Relaxed structures from a DFT study of an O vacancy near the interface of amorphous SiO2 on rutile SnO2(101)

They can include metastable forms and reference structures, such as a clean host or a free molecule. Learned potentials proposed many of the starting structures, and made any amorphous part.

A reaction's end (O179Si40Sn50), relaxed in r2SCAN:
269
Lattice="12.4198 0 0 1.6496 10.9909 0 0 0 26.076" pbc="T T T"
O 2.35 5.244 0.035
O 5.017 1.379 0.23
O 7.294 2.305 0.24
O 8.546 7.915 0.312
O 5.997 6.479 0.425
O 2.194 0.191 0.561
Sn 0.312 1.316 0.744
O 10.799 8.782 0.708
O 13.887 10.31 0.814
Sn 1.168 6.417 1.063
Sn 6.74 0.476 1.247
Sn 10.144 6.882 1.243
Sn 6.643 8.186 1.173
Sn 3.244 9.382 1.244
Sn 3.259 1.728 1.309
Sn 8.51 3.702 1.298
Sn 5.062 5.027 1.281
Sn 11.967 10.36 1.315
O 10.896 1.253 1.849
O 11.869 6.324 2.049
O 2.029 7.883 2.047
O 3.838 3.503 2.066
O 6.669 4.118 2.121
O 8.966 5.514 2.09
O 4.842 8.56 2.118
O 7.298 9.977 2.096
O 10.135 10.864 2.148
O 1.323 2.001 2.31
O 1.578 5.179 2.913
O 6.199 1.377 3.016
O 8.668 2.724 3.016
O 11.382 3.646 3.032
O 4.378 5.834 3.026
O 9.688 7.907 3.044
O 3.488 0.739 3.097
O 6.909 7.312 3.085
O 12.192 9.44 3.099
O 2.727 10.13 3.181
Sn 10.5 2.063 3.789
Sn 12.173 5.267 3.838
Sn 6.825 3.143 3.92
Sn 3.212 4.331 3.855
Sn 8.567 6.462 3.948
Sn 5.049 7.591 3.915
Sn 1.515 8.665 3.915
Sn 10.314 9.724 3.903
Sn 6.778 10.831 3.922
Sn 1.618 0.949 4.002
O 9.32 0.534 4.697
O 12.108 1.175 4.726
O 4.947 3.452 4.707
O 10.285 5.659 4.72
O 12.768 7.128 4.675
O 3.171 7.798 4.734
O 8.464 9.996 4.747
O 2.169 2.791 4.768
O 7.449 4.934 4.752
O 5.615 9.369 4.778
O 4.618 0.703 5.736
O 7.064 2.217 5.72
O 9.904 2.86 5.662
O 12.4 4.42 5.71
O 2.782 5.129 5.712
O 5.265 6.635 5.724
O 10.568 8.803 5.731
O 13.421 9.471 5.743
O 1.798 0.067 5.821
O 8.086 7.292 5.772
Sn 8.783 1.367 6.51
Sn 5.178 2.52 6.549
Sn 10.507 4.625 6.471
Sn 12.278 7.946 6.494
Sn 12.315 0.291 6.586
Sn 1.653 3.628 6.583
Sn 6.927 5.782 6.572
Sn 3.395 6.904 6.569
Sn 8.71 9.068 6.594
Sn 5.137 10.2 6.621
O 11.153 6.414 7.308
O 10.436 0.499 7.394
O 0.495 2.094 7.399
O 3.327 2.789 7.427
O 5.781 4.301 7.406
O 8.657 4.976 7.363
O 1.514 7.143 7.4
O 3.965 8.694 7.413
O 6.843 9.352 7.418
O 9.29 10.867 7.376
O 5.424 1.546 8.342
O 10.748 3.753 8.325
O 2.944 0.046 8.412
O 8.291 2.201 8.357
O 1.126 4.458 8.393
O 3.606 5.97 8.384
O 6.445 6.656 8.364
O 11.764 8.742 8.371
O 1.766 10.355 8.429
O 8.977 8.158 8.457
Sn 8.895 4.025 9.146
Sn 10.672 7.171 9.076
Sn 7.109 0.711 9.195
Sn 3.587 1.856 9.249
Sn 12.439 2.903 9.222
Sn 5.29 5.192 9.245
Sn 7.026 8.434 9.244
Sn 12.295 10.552 9.229
Sn 1.758 6.251 9.253
Sn 3.457 9.521 9.269
O 7.043 4.388 9.978
O 5.142 8.691 10.046
O 11.246 1.354 10.053
O 1.717 2.125 10.114
O 9.538 5.858 10.08
O 2.279 8.049 10.118
O 7.708 10.185 10.086
O 10.424 10.755 10.074
O 4.293 3.614 10.151
O 12.298 6.542 10.19
O 3.766 0.765 10.935
O 6.502 1.631 10.912
O 9.069 3.115 10.944
O 11.794 3.788 10.905
O 2.035 5.181 10.958
O 4.758 6.074 11.014
O 7.287 7.451 10.985
O 12.456 9.536 11.061
O 2.894 10.359 11.117
Sn 7.17 3.354 11.706
Sn 10.659 2.231 11.801
Sn 9.06 6.857 11.842
Sn 5.417 0.043 11.913
Sn 1.986 1.085 11.914
Sn 12.647 5.379 11.923
Sn 10.6 9.772 11.933
Sn 3.731 4.516 11.963
Sn 5.421 7.858 11.951
Sn 1.734 8.917 11.992
O 12.594 1.632 12.633
O 9.582 0.74 12.742
O 7.968 5.369 12.704
O 6.202 9.487 12.674
O 8.985 10.773 12.737
O 3.23 2.76 12.806
O 5.716 4.259 12.814
O 10.818 5.751 12.833
O 3.482 8.066 12.761
O 1.229 7.024 12.916
O 0.991 4.086 13.206
O 7.829 2.565 13.349
O 5.269 1.241 13.502
O 10.927 3.205 13.523
Si 8.121 1.019 13.557
Si 6.586 5.441 13.646
O 3.368 5.498 13.632
O 5.909 6.864 13.594
O 2.649 0.576 13.72
Si 2.725 6.939 13.729
Si 12.505 2.884 13.75
O 11.056 9.218 13.762
O 13.648 9.65 13.79
Si 3.805 1.688 13.986
Si 10.616 5.37 14.449
Si 12.332 9.507 14.723
O 9.441 4.449 15.036
O 10.215 6.847 15.027
O 7.923 0.782 15.116
O 0.414 2.335 15.196
O 6.889 5.018 15.162
O 12.057 5.036 15.16
O 2.744 7.489 15.236
O 3.887 2.202 15.518
O 12.157 10.792 15.708
O 12.25 8.293 15.838
Si 8.183 4.557 16.032
Si 10.966 7.451 16.332
Si 7.578 1.501 16.535
O 7.909 3.083 16.616
Si 12.57 5.216 16.71
Si 12.464 2.299 16.758
Si 2.762 6.958 16.763
O 6.014 1.284 16.909
O 1.577 5.888 16.889
Si 4.639 2.158 16.961
O 10.962 1.86 17.128
O 4.078 6.081 17.083
Si 10.192 0.433 17.165
O 8.504 5.658 17.171
O 1.102 1.241 17.308
O 5.104 3.666 17.324
O 11.492 6.247 17.315
O 9.81 8.086 17.256
O 12.631 3.774 17.405
O 8.628 0.72 17.495
O 2.64 8.216 17.793
Si 8.861 6.996 18.021
O 3.609 1.571 18.081
Si 4.736 5.02 18.101
O 7.54 7.844 18.33
O 12.407 10.53 18.395
Si 2.124 1.075 18.526
O 5.077 8.3 18.569
O 5.987 5.785 18.795
Si 3.632 8.898 18.901
O 3.755 10.495 18.869
Si 6.237 7.361 19.12
O 3.778 4.56 19.323
O 9.49 6.531 19.422
O 1.514 1.965 19.751
Si 12.456 10.568 20.007
O 3.227 8.496 20.41
O 12.115 0.371 20.538
O 9.508 0.348 20.606
O 12.511 9.059 20.55
O 6.395 7.564 20.712
Si 0.397 1.768 20.923
Si 3.872 4.587 20.929
Si 9.778 6.326 20.979
O 11.694 2.93 21.209
O 9.807 4.757 21.297
O 1.391 6.901 21.318
O 2.528 3.863 21.437
O 3.921 6.122 21.405
O 11.216 6.913 21.352
O 7.96 9.576 21.431
Si 2.926 7.379 21.533
O 5.781 1.244 21.638
O 5.135 3.788 21.607
Si 12.504 7.812 21.563
Si 7.431 8.078 21.83
O 8.664 7.048 21.897
Si 9.322 0.85 22.135
Si 10.473 3.555 22.109
O 1.23 1.742 22.326
O 9.291 2.453 22.258
Si 8.074 10.911 22.338
Si 5.193 2.458 22.541
O 7.97 0.208 22.723
Si 2.287 2.902 22.703
O 10.655 0.387 22.933
O 3.065 7.967 23.011
O 3.691 2.213 23.125
O 12.535 8.338 23.096
O 6.704 8.167 23.277
O 10.899 4.081 23.604
O 4.681 9.868 23.705
O 7.189 10.674 23.67
O 1.738 3.931 23.824
O 6.133 2.488 23.885
O 2.121 10.272 23.881
Si 3.279 9.15 24.077
Si 6.19 9.476 24.121
Si 11.54 0.059 24.224
O 10.304 8.433 24.386
Si 11.955 8.411 24.583
O 11.8 1.4 25.087
O 12.188 10.021 25.086
Si 10.829 4.419 25.191
Si 1.525 4.026 25.397
Si 5.863 2.58 25.47
O 10.332 5.895 25.592
O 12.734 7.408 25.574
O 3.266 8.493 25.553
O 5.096 3.952 25.703
Si 9.54 9.024 25.68
O 6.257 9.317 25.7
O 9.054 10.529 25.694
O 12.374 4.269 25.787
O 1.93 2.587 26.012
O 9.832 3.393 25.985

A reaction's end (H2O179Si40Sn50), relaxed in HSE06:
271
Lattice="12.4198 0 0 1.6496 10.9909 0 0 0 26.076" pbc="T T T"
O 2.28 5.248 0.032
O 4.996 1.402 0.264
O 7.275 2.308 0.273
O 8.549 7.937 0.353
O 5.989 6.488 0.459
O 2.175 0.206 0.586
O 10.803 8.795 0.725
Sn 0.298 1.315 0.751
O 13.869 10.321 0.836
Sn 1.151 6.442 1.07
Sn 6.631 8.198 1.178
Sn 6.732 0.489 1.269
Sn 3.233 1.752 1.318
Sn 8.5 3.716 1.315
Sn 5.076 5.031 1.308
Sn 10.137 6.893 1.255
Sn 3.228 9.396 1.256
Sn 11.959 10.369 1.343
O 10.888 1.258 1.865
O 11.859 6.323 2.05
O 3.815 3.527 2.066
O 6.67 4.121 2.138
O 8.959 5.527 2.096
O 2.007 7.902 2.052
O 4.827 8.57 2.116
O 7.271 10.001 2.095
O 10.125 10.863 2.163
O 1.305 1.999 2.312
O 1.568 5.208 2.933
O 6.203 1.384 3.033
O 8.666 2.741 3.024
O 4.376 5.844 3.032
O 3.481 0.766 3.1
O 11.379 3.66 3.061
O 6.902 7.334 3.086
O 9.689 7.916 3.058
O 12.185 9.459 3.121
O 2.718 10.14 3.19
Sn 10.498 2.078 3.796
Sn 12.167 5.287 3.847
Sn 6.827 3.153 3.931
Sn 3.203 4.352 3.855
Sn 8.562 6.479 3.948
Sn 5.046 7.609 3.913
Sn 1.51 8.678 3.925
Sn 10.309 9.74 3.915
Sn 6.768 10.85 3.922
Sn 1.616 0.966 3.998
O 9.315 0.557 4.704
O 12.109 1.189 4.722
O 4.945 3.46 4.698
O 7.444 4.952 4.746
O 10.278 5.667 4.717
O 12.757 7.157 4.687
O 3.168 7.811 4.729
O 8.459 10.015 4.747
O 2.163 2.814 4.761
O 5.607 9.392 4.77
O 4.62 0.718 5.733
O 7.061 2.236 5.725
O 9.908 2.872 5.665
O 12.399 4.438 5.708
O 2.786 5.146 5.71
O 5.26 6.657 5.713
O 10.564 8.833 5.737
O 13.422 9.493 5.748
O 1.802 0.09 5.811
O 8.076 7.311 5.755
Sn 8.785 1.395 6.511
Sn 5.17 2.543 6.537
Sn 10.506 4.638 6.463
Sn 12.274 7.982 6.506
Sn 12.328 0.315 6.57
Sn 1.657 3.65 6.571
Sn 6.927 5.798 6.559
Sn 3.398 6.925 6.561
Sn 8.703 9.09 6.585
Sn 5.139 10.219 6.611
O 8.663 4.994 7.349
O 11.169 6.43 7.281
O 10.455 0.531 7.383
O 0.502 2.117 7.385
O 3.325 2.797 7.41
O 5.766 4.325 7.382
O 1.518 7.175 7.394
O 3.962 8.722 7.396
O 6.842 9.376 7.409
O 9.312 10.889 7.391
O 5.426 1.577 8.327
O 8.309 2.246 8.346
O 10.759 3.785 8.322
O 6.425 6.668 8.328
O 2.948 0.069 8.393
O 1.142 4.476 8.378
O 3.604 6.002 8.372
O 8.968 8.146 8.394
O 11.739 8.763 8.388
O 1.784 10.389 8.413
Sn 10.658 7.127 9.051
Sn 7.118 0.78 9.175
Sn 3.593 1.873 9.232
Sn 12.457 2.928 9.199
Sn 8.913 4.087 9.156
Sn 5.287 5.209 9.227
Sn 1.76 6.282 9.235
Sn 7.03 8.434 9.219
Sn 12.332 10.6 9.194
Sn 3.474 9.546 9.253
O 7.031 4.367 9.934
O 5.147 8.728 10.024
O 11.278 1.405 10.075
O 1.73 2.14 10.098
O 4.274 3.632 10.12
O 9.525 5.886 10.084
O 2.29 8.084 10.106
O 7.777 10.201 10.05
O 10.509 10.929 10.102
O 12.313 6.577 10.164
H 9.902 9.052 10.193
H 9.929 8.516 10.758
O 3.787 0.782 10.914
O 6.514 1.656 10.9
O 11.852 3.841 10.88
O 2.043 5.219 10.934
O 7.235 7.413 10.905
O 9.085 3.146 10.955
O 4.75 6.067 10.992
O 12.527 9.628 11.046
O 2.915 10.389 11.104
Sn 7.158 3.398 11.687
Sn 10.731 2.388 11.799
Sn 5.446 0.039 11.864
Sn 2.001 1.113 11.893
Sn 3.71 4.511 11.94
Sn 12.683 5.437 11.915
Sn 5.46 7.843 11.909
Sn 1.796 8.934 11.98
Sn 10.858 10.182 11.999
Sn 8.938 6.851 12.069
O 12.619 1.725 12.634
O 6.288 9.459 12.617
O 7.85 5.21 12.664
O 9.081 10.863 12.705
O 3.236 2.738 12.794
O 5.621 4.206 12.801
O 10.925 5.665 12.833
O 3.534 8.096 12.762
O 9.633 0.968 12.881
O 1.287 7.067 12.886
O 1.072 4.14 13.184
O 7.724 2.631 13.372
O 5.281 1.192 13.474
O 5.941 6.832 13.548
Si 8.065 1.125 13.614
O 11.02 3.309 13.583
Si 6.505 5.361 13.64
O 3.393 5.519 13.597
O 2.664 0.55 13.676
Si 2.771 6.961 13.714
O 11.085 9.2 13.651
Si 12.612 2.957 13.786
O 13.634 9.662 13.76
Si 3.824 1.652 13.961
Si 10.67 5.127 14.392
Si 12.328 9.438 14.692
O 9.393 4.338 15.003
O 10.27 6.633 14.988
O 7.887 0.817 15.151
O 0.529 2.311 15.191
O 12.089 4.86 15.206
O 6.844 4.975 15.159
O 2.764 7.473 15.234
O 3.919 2.146 15.499
O 12.244 8.178 15.728
O 12.092 10.677 15.715
Si 8.158 4.523 16.007
Si 10.983 7.312 16.253
Si 7.559 1.502 16.592
Si 12.496 2.243 16.736
O 7.864 3.082 16.665
Si 12.604 5.129 16.734
Si 2.771 6.921 16.754
O 1.604 5.828 16.866
O 6.003 1.258 16.967
O 10.973 1.809 17.005
Si 4.62 2.121 16.967
Si 10.187 0.397 17.145
O 8.503 5.629 17.127
O 4.088 6.054 17.08
O 9.836 8.007 17.151
O 1.073 1.148 17.317
O 5.056 3.632 17.34
O 11.534 6.18 17.304
O 12.675 3.691 17.443
O 8.637 0.717 17.509
O 2.642 8.172 17.791
Si 8.869 6.971 17.955
O 3.576 1.53 18.064
Si 4.747 5.004 18.105
O 7.556 7.838 18.251
O 12.413 10.542 18.4
Si 2.104 1.025 18.532
O 5.088 8.287 18.52
O 6.017 5.777 18.75
Si 3.641 8.855 18.89
O 3.749 10.453 18.894
Si 6.262 7.357 19.057
O 3.817 4.592 19.361
O 9.482 6.529 19.372
O 1.502 1.94 19.741
Si 12.451 10.571 20.011
O 3.257 8.433 20.395
O 12.093 0.388 20.548
O 9.497 0.331 20.61
O 6.423 7.571 20.645
O 12.527 9.066 20.557
Si 0.389 1.778 20.921
Si 9.777 6.332 20.927
Si 3.885 4.59 20.964
O 11.697 2.947 21.213
O 9.803 4.766 21.258
O 1.387 6.905 21.334
O 11.217 6.917 21.289
O 2.538 3.851 21.438
O 7.955 9.591 21.406
O 3.913 6.107 21.482
O 5.141 3.789 21.645
Si 2.922 7.369 21.554
Si 12.495 7.811 21.558
O 5.762 1.249 21.655
O 8.674 7.067 21.848
Si 7.433 8.087 21.783
Si 9.312 0.854 22.129
Si 10.457 3.57 22.087
O 9.285 2.459 22.219
O 1.227 1.746 22.317
Si 8.066 10.911 22.33
Si 5.183 2.455 22.569
O 7.957 0.222 22.712
Si 2.281 2.901 22.706
O 10.632 0.4 22.949
O 3.043 7.995 23.015
O 3.679 2.213 23.14
O 12.488 8.317 23.096
O 6.682 8.161 23.217
O 10.838 4.106 23.588
O 4.678 9.866 23.709
O 7.194 10.648 23.661
O 1.723 3.921 23.825
O 6.111 2.478 23.917
O 2.11 10.291 23.885
Si 3.268 9.17 24.083
Si 6.188 9.452 24.096
Si 11.522 0.061 24.233
O 10.284 8.446 24.415
Si 11.935 8.413 24.592
O 11.777 1.39 25.11
O 12.185 10.015 25.09
Si 10.784 4.435 25.177
Si 1.474 4.025 25.392
Si 5.85 2.587 25.5
O 10.316 5.91 25.606
O 12.713 7.413 25.582
O 3.251 8.526 25.562
O 5.108 3.969 25.731
Si 9.537 9.041 25.712
O 6.273 9.274 25.669
O 9.046 10.541 25.727
O 12.322 4.246 25.757
O 1.891 2.598 26.029
O 9.774 3.424 25.971

A reaction's end (H2O179Si40Sn50), relaxed in HSE06:
271
Lattice="12.4198 0 0 1.6496 10.9909 0 0 0 26.076" pbc="T T T"
O 2.276 5.251 0.034
O 4.999 1.408 0.268
O 7.277 2.317 0.278
O 8.558 7.945 0.363
O 6 6.491 0.466
O 2.179 0.209 0.591
O 10.812 8.806 0.733
Sn 0.302 1.32 0.753
O 13.872 10.327 0.84
Sn 1.157 6.448 1.079
Sn 6.638 8.204 1.182
Sn 6.739 0.498 1.273
Sn 3.237 1.757 1.322
Sn 8.506 3.726 1.32
Sn 5.083 5.036 1.313
Sn 10.146 6.901 1.263
Sn 3.23 9.399 1.259
Sn 11.966 10.382 1.355
O 10.898 1.272 1.873
O 3.82 3.534 2.071
O 6.678 4.131 2.145
O 8.973 5.533 2.11
O 11.867 6.333 2.062
O 2.01 7.909 2.062
O 4.832 8.572 2.118
O 7.274 10.011 2.094
O 10.131 10.873 2.17
O 1.312 2.005 2.315
O 1.575 5.219 2.946
O 6.212 1.393 3.036
O 8.677 2.755 3.031
O 4.386 5.849 3.039
O 3.489 0.776 3.105
O 11.391 3.681 3.079
O 6.911 7.342 3.094
O 9.699 7.925 3.065
O 12.193 9.47 3.131
O 2.725 10.146 3.195
Sn 10.509 2.103 3.814
Sn 6.836 3.164 3.937
Sn 3.21 4.358 3.861
Sn 12.176 5.305 3.867
Sn 5.054 7.614 3.917
Sn 1.516 8.689 3.94
Sn 10.32 9.752 3.924
Sn 6.777 10.857 3.923
Sn 1.623 0.973 4.001
Sn 8.573 6.49 3.959
O 9.325 0.579 4.706
O 12.12 1.2 4.728
O 4.953 3.467 4.705
O 12.764 7.168 4.703
O 3.178 7.816 4.735
O 8.465 10.015 4.743
O 2.163 2.825 4.765
O 7.455 4.963 4.758
O 10.292 5.702 4.752
O 5.615 9.397 4.769
O 4.631 0.722 5.734
O 7.072 2.25 5.727
O 9.922 2.915 5.683
O 12.409 4.483 5.743
O 2.8 5.15 5.718
O 5.272 6.666 5.723
O 10.572 8.839 5.743
O 1.817 0.099 5.814
O 8.087 7.317 5.77
O 13.429 9.496 5.762
Sn 8.804 1.419 6.511
Sn 5.183 2.544 6.542
Sn 10.522 4.695 6.508
Sn 12.274 7.979 6.528
Sn 12.343 0.324 6.574
Sn 1.666 3.657 6.579
Sn 6.935 5.808 6.57
Sn 3.406 6.929 6.566
Sn 8.713 9.097 6.587
Sn 5.152 10.221 6.611
O 10.474 0.562 7.375
O 0.51 2.135 7.39
O 3.337 2.802 7.417
O 5.782 4.328 7.393
O 8.663 5.01 7.382
O 11.143 6.487 7.391
O 1.528 7.173 7.399
O 3.978 8.722 7.402
O 6.851 9.372 7.408
O 9.313 10.903 7.358
O 5.438 1.572 8.325
O 8.301 2.245 8.345
O 10.758 3.803 8.345
O 2.974 0.06 8.401
O 1.153 4.487 8.385
O 3.62 6.004 8.377
O 6.45 6.668 8.354
O 8.974 8.186 8.424
O 11.791 8.822 8.382
O 1.817 10.411 8.413
Sn 7.13 0.738 9.161
Sn 3.607 1.867 9.233
Sn 12.468 2.95 9.208
Sn 8.908 4.058 9.153
Sn 5.297 5.205 9.229
Sn 1.774 6.286 9.238
Sn 10.674 7.307 9.172
Sn 7.053 8.439 9.227
Sn 12.359 10.637 9.19
Sn 3.495 9.543 9.257
O 11.291 1.43 10.046
O 7.048 4.385 9.964
O 5.175 8.697 10.031
O 10.506 10.918 10.033
O 1.74 2.149 10.098
O 4.293 3.629 10.125
O 9.549 5.92 10.142
O 2.315 8.081 10.105
O 7.755 10.191 10.054
O 12.337 6.589 10.179
O 3.787 0.785 10.919
O 6.502 1.623 10.874
O 11.832 3.832 10.894
O 2.045 5.21 10.931
O 7.308 7.422 10.943
H 10.262 8.388 10.884
O 9.085 3.153 10.954
O 4.778 6.06 11.002
O 12.588 9.704 11.031
O 2.951 10.381 11.104
Sn 7.14 3.329 11.679
Sn 10.704 2.315 11.788
Sn 10.745 9.954 11.841
Sn 5.434 0.02 11.868
Sn 1.994 1.117 11.889
Sn 3.703 4.505 11.931
Sn 12.657 5.437 11.892
Sn 8.91 6.637 11.931
Sn 5.454 7.833 11.922
Sn 1.793 8.947 11.972
O 12.603 1.731 12.624
O 6.253 9.452 12.627
O 7.851 5.142 12.678
O 9.052 10.78 12.66
O 9.624 0.837 12.764
O 3.211 2.745 12.794
O 5.621 4.169 12.796
O 10.803 5.697 12.764
O 3.523 8.076 12.751
O 1.266 7.052 12.875
H 9.119 7.848 13.076
O 1.036 4.164 13.178
O 7.758 2.536 13.327
Si 8.113 1.018 13.543
O 5.261 1.193 13.46
O 10.985 3.33 13.535
O 5.963 6.802 13.538
Si 6.486 5.321 13.645
O 3.393 5.513 13.588
O 11.092 9.189 13.607
O 2.644 0.556 13.676
Si 2.749 6.949 13.702
Si 12.574 2.97 13.765
O 13.657 9.631 13.768
Si 3.807 1.653 13.954
Si 10.616 5.128 14.357
Si 12.316 9.432 14.653
O 9.355 4.33 14.974
O 10.238 6.63 14.962
O 7.906 0.75 15.092
O 0.477 2.315 15.167
O 6.815 4.93 15.159
O 12.044 4.87 15.157
O 2.764 7.458 15.223
O 3.904 2.157 15.489
O 12.214 8.177 15.703
O 12.105 10.67 15.688
Si 8.136 4.484 16.001
Si 10.955 7.314 16.225
Si 7.558 1.444 16.525
O 7.869 3.025 16.622
Si 12.471 2.239 16.718
Si 12.571 5.129 16.689
Si 2.756 6.896 16.739
O 1.576 5.814 16.817
O 5.996 1.223 16.9
Si 4.624 2.1 16.947
O 10.958 1.787 17.01
Si 10.18 0.367 17.123
O 8.483 5.589 17.122
O 4.061 6.014 17.076
O 9.8 7.987 17.126
O 1.081 1.171 17.289
O 5.071 3.604 17.346
O 11.507 6.177 17.271
O 12.632 3.696 17.407
O 8.621 0.667 17.465
O 2.625 8.141 17.784
Si 8.85 6.941 17.939
O 3.584 1.501 18.046
Si 4.734 4.975 18.104
O 7.536 7.806 18.233
O 12.4 10.52 18.387
Si 2.103 1.019 18.509
O 5.071 8.273 18.509
O 5.992 5.763 18.755
Si 3.623 8.843 18.874
O 3.722 10.441 18.855
Si 6.243 7.343 19.051
O 3.804 4.557 19.357
O 9.475 6.511 19.354
O 1.509 1.933 19.724
Si 12.448 10.57 19.998
O 3.246 8.439 20.386
O 12.089 0.396 20.524
O 9.497 0.333 20.601
O 6.416 7.575 20.636
O 12.532 9.072 20.561
Si 0.394 1.778 20.906
Si 9.775 6.33 20.911
Si 3.877 4.582 20.96
O 11.707 2.952 21.209
O 9.808 4.767 21.255
O 1.385 6.904 21.331
O 11.214 6.923 21.266
O 2.529 3.852 21.443
O 7.953 9.594 21.398
O 3.91 6.107 21.455
Si 2.92 7.37 21.545
O 5.133 3.789 21.648
Si 12.492 7.811 21.554
O 5.761 1.251 21.658
O 8.672 7.068 21.828
Si 7.431 8.089 21.77
Si 9.318 0.854 22.123
Si 10.465 3.571 22.085
O 9.295 2.458 22.216
O 1.23 1.738 22.304
Si 8.069 10.912 22.327
Si 5.179 2.455 22.572
O 7.961 0.223 22.704
Si 2.276 2.896 22.707
O 10.638 0.397 22.942
O 3.051 7.99 23.009
O 3.675 2.211 23.143
O 12.483 8.304 23.096
O 6.685 8.159 23.207
O 10.84 4.111 23.588
O 4.684 9.862 23.709
O 7.202 10.643 23.66
O 1.714 3.913 23.828
O 6.107 2.481 23.92
O 2.115 10.286 23.877
Si 3.273 9.166 24.08
Si 6.195 9.447 24.093
Si 11.528 0.058 24.228
O 10.288 8.448 24.423
Si 11.939 8.413 24.594
O 11.786 1.387 25.106
O 12.194 10.013 25.086
Si 10.784 4.438 25.179
Si 1.472 4.026 25.395
Si 5.853 2.593 25.504
O 10.319 5.913 25.615
O 12.716 7.413 25.588
O 3.251 8.528 25.563
O 5.112 3.976 25.736
Si 9.545 9.049 25.721
O 6.281 9.268 25.666
O 9.053 10.549 25.733
O 12.319 4.24 25.762
O 1.895 2.601 26.032
O 9.772 3.428 25.97
